{"compound": "Fe₅Si₇", "space_group": "I4mm", "method": "r2SCAN", "ρ_calc [g/cm^3]": 5.231, "⟨dNN⟩ [Å]": 2.274, "unit-cell edge length a [Å]": 7.272, "c-axis lattice parameter [Å]": 5.713, "mean first-shell distance ⟨R⟩ for the Si site [Å]": 2.450}
{"compound": "alpha-V₂Zn₂O₇", "system": "under 4.5 GPa", "method": "HSE06", "calculated minimum vertical band gap [eV]": 3.602}
{"compound": "Ir3Pb7", "space_group": "Im-3m", "method": "SevenNet-l3i5 (machine-learned potential)", "bulk modulus K [GPa]": 76}
{"compound": "AlN", "space_group": "F-43m", "method": "evGW0@r2SCAN", "calculated band gap Eg [eV]": 5.26, "observed": "band gap = 5.4 eV (zincblende, 0 K)"}
{"compound": "NiCo₂TiSi₄", "space_group": "Pm", "method": "OFR2", "calculated band gap Eg [eV]": 0.00}
{"compound": "Ir₂NpSi₂", "space_group": "P4/nmm", "system": "uniaxially strained by +1.5% along [001]", "method": "PBEsol", "remark": "not the ground state", "mean atomic volume [A^3/atom]": 16.4}
{"compound": "Fe₂CaC₂", "space_group": "I4/mmm", "system": "under 2 GPa", "method": "r2SCAN", "mean atomic volume [A^3/atom]": 11.6}
{"compound": "SrMg2Hg2", "space_group": "I4/mmm", "system": "+1.6% biaxial strain in the (100) plane", "method": "HISS", "calculated band gap Eg [eV]": 0.00}
{"compound": "KAuCdS2", "space_group": "P2/c", "system": "+1% uniaxial strain along [100]", "method": "PBEsol+D3(BJ)", "calculated band gap Eg [eV]": 1.92}
{"compound": "Co₃FeSi₂", "space_group": "C2/m", "system": "under 10 GPa", "method": "PBEsol", "calculated band gap Eg [eV]": 0.00}
{"compound": "ordered Sn₀.₅Ge₀.₅", "space_group": "C2/m", "system": "-0.8% (001) biaxial strain", "method": "GFN1-xTB (tight binding)", "elastic strain energy [meV atom⁻¹]": 0.994, "average in-plane normal stress (+ tensile, − compressive) [GPa]": -0.757}
{"compound": "FeMn₃B₃C", "space_group": "Pm", "system": "+1.6% (001) biaxial strain", "method": "HSE06", "remark": "doubtful: it relaxed to a cell whose proportions differ from the given one's by over 8%", "calculated band gap Eg [eV]": 0.00}
{"compound": "In₃Au₃Pd₄Ni₂", "space_group": "P3m1", "method": "vdW-DF-C09", "remark": "doubtful: it includes the strain energy of another functional's geometry", "formation energy [eV/atom]": -0.20}
{"compound": "LuSbO₄", "space_group": "I4₁/a", "method": "HSE06", "ρ_calc [g/cm^3]": 8.230, "⟨dNN⟩ [Å]": 1.955, "unit-cell edge length a [Å]": 5.151, "c-axis lattice parameter [Å]": 10.97, "average nearest-neighbor distance at the 4-coordinate Sb site [Å]": 1.890}
{"compound": "AuCu3-type Al₃Pu", "method": "HISS", "remark": "not the ground state", "N(E) within ~0.2 eV of EF [states/eV per atom]": 0.857, "spin polarization near EF [%]": 61.02, "largest on-site spin moment [μ_B]": 4.622}
{"compound": "ZnCdMg₂O₄", "space_group": "P3m1", "method": "PBEsol+D4", "average electron effective mass [m_0]": 0.25}